Computed values

Compound & System & Method & Remark & Solution energy (taking up hexagonal Nd2O3 and giving off monoclinic HfO2) [eV per Nd] \\
\hline
freestanding HfO2 membrane with (-111) faces and 6 cation layers, derived from the monoclinic P21/c polymorph & bare, doped with 2 Nd for Hf and 1 O vacancy per 44 Å² cell, dopants in the middle layers & one-shot HSE06 on r2SCAN+rVV10 orbitals and geometries & not checked against measurements & 0.871 \\